Relaxed structures from a DFT study of a regular Si atom (as a self-trapping site) near the interface of HfO2/SiO2 on Si(001)

They can include metastable forms and reference structures, such as a clean host or a free molecule. Learned potentials proposed many of the starting structures, and made any amorphous part.

A periodic cell (H4Hf33O130Si122), relaxed in r2SCAN:
289
Lattice="10.8885 0 0 0 10.8885 0 1.0762 -0.3654 37.9438" pbc="T T T"
O 2.792 2.814 0.143
O 8.263 8.145 0.161
Si 9.42 9.287 0.232
Si 1.574 1.756 0.403
Si 1.933 7.163 0.362
Si 4.077 9.433 0.394
Si 7.559 1.77 0.542
O 4.007 5.091 0.536
Si 7.167 6.982 0.471
Si 9.185 3.595 0.574
Si 0.182 8.206 1.534
Si 2.81 0.087 1.603
Si 5.692 2.707 1.56
Si 8.504 0.026 1.712
Si 2.995 5.662 1.74
Si 5.603 8.223 1.718
Si 0.098 2.799 1.841
Si 8.294 5.403 1.761
Si 4.27 1.393 2.947
Si 1.594 4.197 3.013
Si 9.765 6.81 2.978
Si 1.499 9.576 2.984
Si 7.022 9.59 3.019
Si 6.879 4.116 3.08
Si 9.778 1.333 3.185
Si 4.328 6.901 3.18
Si 2.938 2.772 4.343
Si 5.626 0.05 4.363
Si 8.317 2.743 4.4
Si 0.228 5.515 4.4
Si 8.389 8.185 4.351
Si 2.88 8.263 4.407
Si 0.244 -0.011 4.489
Si 5.636 5.489 4.502
Si 9.726 4.122 5.734
Si 1.61 1.411 5.768
Si 6.971 1.393 5.761
Si 4.246 4.112 5.783
Si 1.552 6.876 5.771
Si 7.05 6.852 5.785
Si 9.721 9.524 5.777
Si 4.276 9.593 5.767
Si 8.35 0.025 7.096
Si 0.203 2.759 7.105
Si 5.629 2.759 7.123
Si 2.901 5.5 7.117
Si 8.394 5.476 7.143
Si 5.651 8.212 7.119
Si 2.945 0.064 7.159
Si 11.078 8.188 7.153
Si 4.31 1.416 8.522
Si 9.711 1.387 8.458
Si 1.55 4.143 8.475
Si 6.998 4.108 8.481
Si 4.286 6.834 8.48
Si 9.734 6.834 8.529
Si 1.563 9.558 8.486
Si 7.018 9.57 8.489
Si 11.048 0.005 9.819
Si 8.343 2.731 9.84
Si 2.944 2.817 9.83
Si 5.643 5.47 9.85
Si 2.943 8.206 9.847
Si 5.686 0.048 9.86
Si 11.091 5.468 9.876
Si 8.357 8.202 9.87
Si 1.555 1.405 11.066
Si 9.678 4.106 11.189
Si 1.579 6.844 11.212
Si 6.981 6.839 11.218
Si 4.347 9.558 11.193
Si 7.023 1.381 11.279
Si 4.311 4.132 11.267
Si 9.698 9.561 11.26
Si 2.959 0.108 12.398
Si 11.055 2.678 12.43
Si 2.958 5.539 12.604
Si 8.333 5.482 12.573
Si 5.673 8.203 12.631
Si 11.102 8.196 12.575
Si 8.323 -0.017 12.694
Si 5.67 2.75 12.652
Si 1.525 4.061 13.712
Si 1.663 9.628 13.745
Si 4.274 1.332 13.928
Si 9.782 1.344 13.927
Si 9.728 6.835 13.933
Si 7.008 4.138 14.028
Si 4.249 6.936 14.051
Si 6.997 9.502 14.158
Si 2.619 2.535 15.068
Si 10.932 5.201 15.076
Si 0.553 0.202 15.168
Si 8.723 2.984 15.19
Si 3.273 8.791 15.222
Si 5.088 10.421 15.242
Si 5.845 5.78 15.316
Si 8.237 7.863 15.466
O 1.563 1.409 15.615
O 9.838 4.102 15.681
O 7.053 6.783 15.768
H 0.834 5.828 16.158
O 3.054 3.348 16.408
O 8.174 2.2 16.517
H 5.359 -0.031 16.642
O 11.194 10.263 16.569
O 5.113 5.419 16.728
O 2.481 8.663 16.686
O 8.906 8.109 16.956
Si 1.278 9.374 17.539
O 6.466 3.55 17.898
Si 7.855 2.725 18.015
Si 2.587 3.395 17.957
O 10.029 5.925 17.992
O 1.062 3.987 18.077
Si 5.31 4.657 18.13
Si 9.783 7.515 18.198
O 11.219 8.26 18.23
O 9.218 3.485 18.505
O 2.681 1.91 18.566
O 3.821 4.226 18.641
Si 10.497 4.506 18.648
O 1.966 10.272 18.696
O 7.454 1.508 18.975
O 5.95 5.578 19.301
Si 2.075 0.773 19.526
O 9.003 7.747 19.633
O 0.574 1.294 19.895
O 6.676 10.075 19.987
O 10.725 4.753 20.22
Si 7.542 0.55 20.26
O 9.139 0.261 20.439
Si 6.394 5.188 20.813
O 2.943 0.592 20.872
Si 10.399 1.038 21.058
O 7.838 4.531 21.084
Si 9.202 7.993 21.229
Hf 6.008 8.802 21.316
O 5.293 4.154 21.443
O 6.392 6.661 21.517
O 10.376 8.952 21.589
O 7.088 1.212 21.654
O 3.263 5.756 21.669
Hf 9.726 4.467 21.832
O 10.039 2.42 21.905
O 4.159 8.229 21.892
O 9.328 6.582 22.082
O 7.864 8.574 22.061
O 2.859 3.141 22.175
Si 3.898 4.364 22.2
O 1.56 7.695 22.153
O 11.055 0.281 22.336
Si 3.023 7.182 22.376
O 5.4 10.278 22.58
Hf 3.16 1.032 22.788
Hf 0.702 9.232 23.126
O 11.302 4.81 23.151
Hf 7.59 6.634 23.339
O 2.594 9.955 23.289
Hf 6.589 0.848 23.541
O 4.912 1.955 23.59
O 1.602 1.808 23.739
O 6.48 5.004 23.828
O 3.849 4.598 23.857
Hf 10.445 1.538 23.96
O 8.419 1.98 24.013
O 8.869 4.861 23.953
O 3.354 7.203 24.052
O 5.889 7.61 24.051
Hf 4.449 9.191 24.13
Hf 1.855 3.822 24.181
Hf 10.439 6.027 24.738
O 11.472 7.822 24.661
O 10.643 10.597 24.732
O 8.738 7.446 24.795
O 6.235 10.141 24.892
Hf 7.514 3.603 25.02
Hf 5.05 5.917 24.994
O 3.732 0.327 25.062
O 11.01 3.065 25.265
O 1.388 5.474 25.472
O 6.592 1.665 25.552
Hf 4.553 2.19 25.73
O 2.728 3.003 25.906
O 5.597 4.003 25.938
Hf 2.168 7.308 26.011
O 3.728 8.763 26.033
O 6.709 6.26 26.334
O 3.769 6.011 26.516
O 8.615 9.757 26.528
O 9.795 5.981 26.612
Hf 6.831 -0.254 26.759
O 1.467 0.763 26.847
Hf 8.307 7.574 26.791
Hf 10.534 10.41 26.785
O 8.003 3.745 26.916
O 1.291 9.107 26.868
Hf 3.033 10.464 26.907
O 9.935 1.44 27.039
Hf 0.952 2.703 27.166
O 4.702 0.879 27.36
O 6.501 8.808 27.559
Hf 6.517 4.901 27.902
O 9.981 7.927 28.026
O 1.958 6.892 28.074
O 7.276 1.117 28.198
O 10.4 3.899 28.205
O 2.252 3.782 28.328
Hf 8.885 2.481 28.383
O 4.916 3.653 28.468
Hf 3.388 5.461 28.505
O 8.032 6.154 28.557
Hf 9.963 5.838 28.755
O 5.233 6.378 28.854
O 2.788 9.707 28.864
O 10.636 10.317 28.867
Hf 0.847 8.494 28.973
Hf 5.611 1.863 29.222
O 0.946 1.857 29.343
O 7.306 3.445 29.419
Hf 5.769 8.32 29.39
O 5.418 10.474 29.672
O 3.739 1.494 29.907
O 11.082 6.918 30.112
Hf 2.373 2.959 30.211
O 9.298 1.863 30.274
O 2.919 5.093 30.395
O 7.386 8.187 30.364
Hf 3.609 10.349 30.526
Hf 10.919 0.473 30.571
O 9.547 4.647 30.74
O 4.409 8.457 30.892
O 0.947 9.34 30.877
O 5.863 2.472 31.267
Hf 7.942 3.213 31.407
O 1.952 0.841 31.603
O 1.067 3.667 31.664
Si 7.72 8.369 31.934
Si 10.588 4.487 31.957
O 3.521 3.363 32.095
O 7.073 4.892 32.084
Hf 11.174 7.848 32.13
O 9.902 0.041 32.245
O 9.18 7.801 32.187
O 2.401 7.188 32.261
O 7.475 9.915 32.321
Si 4.844 2.57 32.548
Hf 2.528 5.161 32.481
O 7.841 1.664 32.63
O 11.245 5.795 32.626
O 6.507 7.556 32.748
O 3.203 9.813 32.699
Si 8.442 0.202 32.909
O 4.257 1.086 32.894
Si 2.741 0.45 32.996
O 4.722 5.918 32.952
Hf 4.058 7.935 32.957
O 9.76 3.576 33.058
Si 6.371 5.907 33.091
O 5.458 3.259 33.897
O 11.178 8.717 33.912
O 1.904 0.745 34.31
O 2.44 5.189 34.445
O 8.354 0.013 34.534
O 7.169 5.804 34.512
Si 9.98 3.421 34.719
O 3.407 7.612 34.813
O 11.506 2.868 35.055
O 8.79 2.486 35.248
O 9.239 7.453 35.222
O 3.487 2.48 35.319
O 9.627 4.895 35.273
Si 10.732 8.137 35.342
Si 1.943 1.926 35.433
Si 5.14 2.697 35.434
Si 2.426 6.458 35.447
Si 7.864 1.176 35.539
O 6.243 1.455 35.473
Si 8.477 6.044 35.462
O 11.8 6.981 35.708
O 10.778 9.225 36.58
O 1.835 1.252 36.904
O 2.834 5.933 36.933
O 8.212 0.735 37.043
O 7.847 5.976 36.959
H 5.823 9.649 37.143
H 10.762 3.649 37.194
Si 5.27 3.25 37.829
O 4.03 7.987 37.831
